DFT results

At the DFT (LDA) level, Al5GaSi6P6 (space group Cm) (remark: doubtful: it includes the strain energy of another functional's geometry) shows a mixing enthalpy with respect to R3m AlSiP and R3m GaSiP of -2.567 meV per atom.